Q: What does HSE06 on r²SCAN geometries give for an O atom (bonded to 3 In and 1 Ga; 3.26 Å from the defect) at an O vacancy holding one H (charge -1; as H on metal; the missing O was bonded to 1 In and 2 Ga; nearest metals Ga at 1.9 Å, Ga at 2.1 Å, In at 2.2 Å, In at 3.5 Å and Ga at 3.7 Å) in indium gallium oxide (amorphous, 1 In per 1 Ga) (remark: such values missed their lab check; a learned potential made the glass; metals trap two of the electrons, and in HSE06 such forms are almost never as stable as charge +1)?
A: The ¹⁷O QCC (C_Q) is -1.95 MHz.

Q: What does HSE06 on r²SCAN geometries give for an O atom (bonded to 2 In, 1 Ga and 1 Zn; 3.90 Å from the defect) at an O vacancy holding two H (charge 0; as two H on metals; the missing O was bonded to 3 In; nearest metals In at 1.9 Å, In at 2.2 Å, In at 2.3 Å, Zn at 2.9 Å and Zn at 3.2 Å) in amorphous phase of In-Ga-Zn-O with 4:2:3 cation stoichiometry (remark: such values missed their lab check; a learned potential made the glass)?
A: The ¹⁷O QCC (C_Q) is -3.16 MHz.

Task: estimate the HSE06 hybrid DFT result for interstitial C in wurtzite AlN (P63mc) (net spin 0 μB at charge +4 and 1 μB at charge +3) (remark: one charge is never the lowest (negative U); the same atoms are lower as another defect; an unsure charge correction).
Answer: ΔQ (+4/+3) 1.55 amu^½ Å and maximum ionic displacement between the +4 and +3 charge states 0.21 Å

Q: What does HSE06 at r²SCAN's lattice give for a complex of N on the O site and a vacancy on the O sublattice in InGaZnO₄ (IGZO) (P2/m) (C1-symmetry configuration with q = -1, row-wise Ga–Zn order)?
A: The interatomic distance d_N–Ga from the defect N, averaged over 2 adjacent Ga atoms is 1.878 Å.

Q: What does r²SCAN + a Boltzmann size-effect model give for ScGe2 (Cmcm) ((110) top surface, current in that plane and perpendicular to [001], single crystal with fully diffuse surfaces) (remark: not checked against measurements; its bulk resistivity comes from a calculation that missed its lab check)?
A: The line resistivity at 295 K (5 nm CD, aspect ratio 1) is 71.0 μΩ·cm, the line resistivity at 295 K (10 nm CD, aspect ratio 1) is 50.5 μΩ·cm and the line resistivity at 295 K (20 nm CD, aspect ratio 1) is 40.1 μΩ·cm.

Q: What does PBEsol on HSE06 geometries give for an N dangling bond (backed by three Si) (charge -1; 5.1 Å into the amorphous Si3N4 from the interface; nearest its centre are N at 0.0 Å, Si at 1.7 Å and Si at 1.8 Å) in a stack of Si₃N₄/Si(111) stack (remark: atoms' shifts narrowly missed their lab check; one small model of the interface)?
A: The defect-induced initial-state ΔEB(N 1s) for one atom at a distance of 0.0 Å from the defect center is -2.34 eV, the defect-induced initial-state ΔEB(Si 2p) for one atom at a distance of 1.7 Å from the defect center is -1.00 eV, the defect-induced ΔEB(Si 2p) (initial state, one atom 1.8 Å from the defect center, lower of 2 distinct values there) is -0.92 eV, the initial-state Si 2p core-electron binding energy shift (ΔCEBE) induced by the defect on one atom lying 1.8 Å from its centre, the higher in value of 2 classes at that radius is -0.86 eV, the defect-induced initial-state ΔEB(N 1s) for one atom at a distance of 2.4 Å from the defect center is -0.91 eV and the defect-induced initial-state ΔEB(N 1s) for one atom at a distance of 2.8 Å from the defect center is -0.64 eV.

Q: What does r2SCAN meta-GGA give for W at the Σ9 (114)[1-10] symmetric tilt grain boundary in bcc Mo (substituting for Mo 2.6 Å from the boundary plane, one solute atom per 0.84 nm²) (remark: this method missed its lab check)?
A: The segregation energy relative to a substitutional site in bulk Mo (negative = favorable segregation) is 0.02 eV.

Q: What does r²SCAN+rVV10 give for an O atom (in a molecule with no bond to the surface; bonded to C; accepting an H bond from O) of intact adsorbed hexafluoroacetylacetone (enol) on amorphous SiO2 with 4.1 Si-CH3 per nm² (coverage 0.69 per nm²) (remark: one small patch, and a learned potential made the glass; at best metastable, as a reacted form is lower)?
A: The d(O–C) is 1.23 Å, the H-bond distance as acceptor, measured to the H on the donor O is 1.69 Å and the vertical distance above the highest heavy atom of the adsorbate-free surface is -1.6 Å.

Task: estimate the LAK result for Rh₂Si (Pnma) (remark: not checked against measurements).
Answer: ρλ along the a axis at constant λ 16.1 ×10⁻¹⁶ Ω m², resistivity–mean free path product for transport along b, constant-λ approximation 16.0 ×10⁻¹⁶ Ω m², (ρ₀λ)_c, constant mean free path 11.5 ×10⁻¹⁶ Ω m² and direction-averaged ρ₀λ product (constant mean free path approximation) 14.2 ×10⁻¹⁶ Ω m²

Q: What does PBEsol (partly with r²SCAN force constants) + T-matrix and Boltzmann transport give for Al at an interstitial site in diamond (carbon) (1 × 10²⁰ cm⁻³ defects in the +2 charge state, 1 unpaired electron each, excluding scattering by free carriers) (remark: the same calculation in r2SCAN missed its lab check on dopants that give free carriers; leaves out scattering by the defect's spin or reorientation; from a small supercell, whose images affect the defect strongly)?
A: The phonon thermal conductivity degradation (T = 300 K) is 76 % and the added lattice thermal resistivity Δ(1/κL) at 300 K is 1.4 m K/kW.

Q: What does rev-vdW-DF2 give for subsurface interstitial O under the Si-terminated Mo3Si(110) surface (the most weakly bound atom of an adsorbed layer of 4.4 O atoms/nm² (3 per cell), with the others left on the surface, most stable site 2.15 to 4.3 Å deep) (remark: this method missed its lab check on pure metals)?
A: The energy difference ΔE with respect to O at the surface adsorption site is 3.22 eV.

Q: What does LAK ΔSCF on r²SCAN geometries give for the O atom (of those within 4 Å) whose 1s level changes most at an O vacancy (charge 0) in amorphous phase of In-Ga-Zn-O with 1:3:2 cation stoichiometry (remark: not checked against measurements; a learned potential made the glass)?
A: The mean O 1s binding energy of 18 sites minus that of all O atoms in the defect-free film is 0.21 eV, the XPS binding-energy shift of O 1s from the oxygen average in the defect-free film (lowest value among 18 sites) is -0.61 eV, the O 1s binding energy minus its mean over O atoms in the defect-free film, highest of 18 sites is 0.91 eV, the dispersion (1 s.d.) of oxygen 1s core-level shifts among 18 sites is 0.46 eV, the average O 1s BE shift for the 4 sites with 2 Ga and 1 Zn nearest neighbors (vs. the O mean in the defect-free film) is 0.23 eV and the average O 1s BE shift for the 3 sites with 1 Ga and 3 Zn nearest neighbors (vs. the O mean in the defect-free film) is -0.30 eV.

Q: What does HSE06 on r²SCAN+rVV10 geometries give for Pca2₁ ZrO₂ with 18.8% Ce on the cation sites (at zero stress, one Zr₂₆Ce₆O₆₄ SQS realization, spatially uniform switching, roles of polar and spacer layers exchanged) (remark: not checked against measurements)?
A: The energy barrier for polarization reversal is 14.2 meV per formula unit.

Task: estimate the r²SCAN+rVV10 result for a surface N atom (bonded to 2 H and Ga; accepting 2 H bonds from N, donating 2 H bonds to N; level with the surface's top heavy atom; one of 9 alike) of NH₂-terminated GaN(0001) with NH₃ replacing NH₂ on one in four of the top Ga atoms (remark: the slab has an unscreened polarization field).
Answer: d(N–H) 1.02 Å, d(N–Ga) 1.92 Å, d_min(H···A) for H-bonds accepted from N 2.04 Å and minimum hydrogen–acceptor distance in hydrogen bonds donated to nitrogen 2.27 Å

Task: estimate the B2GP-PLYP-D3(BJ)//ωB97X-D3(BJ) result for WSCl → WS + Cl (gas phase) (remark: not checked against measurements; a ground state's spin is unsure; spin-contaminated).
Answer: 0 K bond dissociation energy 4.69 eV

Task: estimate the r²SCAN+rVV10 result for the reaction OH* + phenol → OPh* + H2O on a-Al₂O₃ slab with 7.2 surface OH per nm² (1.11 nm² periodic slab model) (remark: one patch of a glass that a learned potential made; the slab has a lower form).
Answer: dTS(H–O) of the bond formed in the reaction 1.18 Å, dTS(Al–O) of the bond formed in the reaction 2.13 Å, dTS(O–H) of the bond cleaved in the reaction 1.24 Å, dTS(Al–O) of the bond cleaved in the reaction 1.85 Å, lower bound for the imaginary normal-mode frequency of the first-order saddle point 712 1/cm and zero-point correction to the activation energy measured from the separated reactants -0.05 eV

Task: estimate the r2SCAN meta-GGA result for the tetragonal (P42/nmc) phase of HfO₂ doped with Ca on 3.12% of cation sites, with 1.56% of the O sites vacant for charge compensation (in-plane lattice fixed to the polar phase's (111) plane at -1% biaxial strain, most stable orientation of this phase, one Hf₃₁CaO₆₃ special quasirandom structure) (remark: not checked against measurements; the tetragonal cell is distorted, and is tetragonal only on average).
Answer: mean high-frequency relative permittivity 4.65

Q: What does rev-vdW-DF2 give for CH₃OH* on Ru(0001) at an EtCp precoverage of 1.9 nm⁻² (periodic surface cell of 1.59 square nanometres)?
A: The Bader net charge Q_ads is -0.10 e, the ΔWF on adsorption is 0.11 eV and the top harmonic vibrational frequency of the adsorbed species is 3264 1/cm.

Q: What does HSE06 hybrid DFT give for a complex of N on the O site and a vacancy on the In sublattice in bixbyite indium(III) oxide (Ia3̄) (energetically preferred configuration in each charge state) (remark: the supercell may bias an open shell's anisotropy; not checked against measurements)?
A: The algebraically smallest eigenvalue of Pij, the elastic dipole tensor, in the 0 charge state (positive if the crystal expands) is -1.9 eV, the middle principal value of the elastic dipole tensor Pij at q = 0 (positive = expands the crystal) is 5.7 eV and the largest principal value of the elastic dipole tensor in charge state 0 (positive for lattice expansion) is 6.5 eV.

Q: What does PBEsol ΔSCF on HSE06 geometries give for an O atom (bonded to 2 Si at 1.63 to 1.65 Å with an angle of 121°; 3.4 Å from the defect's centre; 1.8 Å into the Si from the interface) at a Si dangling bond (backed by three Si, a model of the Pb1 centre) (charge 0; spin moment 1 μB; 1.1 Å into the Si from the interface) in a stack of Si₄O₅N₂/Si(001) stack (remark: atoms' shifts narrowly missed their lab check; one small model of the interface; includes this model's interface dipole)?
A: The initial-state contribution to the O 1s core-level shift relative to the mean line position inside defect-free amorphous Si₄O₅N₂ is -0.25 eV and the ΔBE(O 1s), final-state component, w.r.t. avg. BE inside defect-free a-Si₄O₅N₂ is -1.20 eV.

Q: What does B2GP-PLYP-D3(BJ)//ωB97X-D3(BJ) give for the gas-phase DEA channel VO(NH₂)₂ + e⁻ → VO(NH₂) + NH₂⁻ (remark: not checked against measurements)?
A: The thermodynamic threshold energy at 0 K is 3.63 eV.

Task: estimate the r²SCAN+rVV10//rev-vdW-DF2 result for amidinate ligand loss Al(Me-amd)(CH₃)* → Al(CH₃)* + Me-amd* on mixed Al/Sc-terminated Al₃Sc(111) (Me-amd: N,N'-dimethylacetamidinate) (remark: the same calculation in rev-vdW-DF2 missed its lab check; DFT didn't follow the whole path).
Answer: Ea from the adsorbed reactant 0.42 eV

Q: What does HSE06 on r²SCAN geometries give for Na_i in amorphous Ga₂O₃ (charge state +1, averaged over cells) (remark: not checked against measurements; a learned potential made the glass)?
A: The energy barrier to migrate 10 Å from the most stable site is 2.68 eV.

Q: What does r²SCAN+rVV10 on rescaled rev-vdW-DF2 geometries give for one chlorine atom incorporated on the nickel sublattice of NiAl at 1.4 Å below the aluminum-terminated (100) face (remark: the same calculation in rev-vdW-DF2 missed its lab check on pure metals; metastable, as the impurity lies over 1 eV lower away from the site)?
A: The segregation energy relative to the equivalent site 4.3 Å below the surface (negative if this site is favored) is -0.22 eV.